Q: What does r2SCAN on r2SCAN+rVV10 geometries give for a C atom (bonded to H, N and C; one of 2 alike) of intact adsorbed pyridine on Si(111), with one F on each top Si atom (coverage 0.87 per nm²) (remark: an idealized termination; less sure, as electrons probably drifted into a level that the hole pulls down)?
A: The Bader charge on C in the core-hole state, including the charge of the hole is -0.70 e and the adsorbate Bader electron gain in the core-hole state (overstates charge transfer) is 0.32.